compound	case	theory	remark	on-site force constant of Hg along the softest direction [eV/Å²]	intermediate principal value of the onsite force-constant tensor Φii of the mercury atom [eV/Å²]	on-site IFC of Hg (stiffest axis) [eV/Å²]
wurtzite GaN	Hg substituting for Ga, in the q = -1 charge state	PBEsol	from a small supercell, whose images affect the defect strongly	9.5	9.5	11.0